trigonal SrSiTeO₆ (P312, #149) (absolute temperature 300 K) was studied in r2SCAN, where its frequency at 50% cumulative lattice thermal conductivity equals 84 cm^-1 and its frequency at 90% cumulative lattice thermal conductivity equals 211 cm^-1.

Within r2SCAN+U, Sr2CoO2Cl2 (I4/mmm) (at 600 K) is found to have a frequency at 50% cumulative lattice thermal conductivity of 74 cm^-1 and a frequency at 90% cumulative lattice thermal conductivity of 281 cm^-1.

Within r2SCAN, monoclinic Nb₂O₃ (C2/c, #15) (absolute temperature 300 K) is found to have a frequency at 50% cumulative lattice thermal conductivity of 95 cm^-1 and a frequency at 90% cumulative lattice thermal conductivity of 201 cm^-1.

rhombohedral K₂Mn₃(HPO₃)₄ (R3̄m, #166) (absolute temperature 300 K) was studied in r2SCAN+U, where its frequency at 50% cumulative lattice thermal conductivity equals 65 cm^-1 and its frequency at 90% cumulative lattice thermal conductivity equals 156 cm^-1.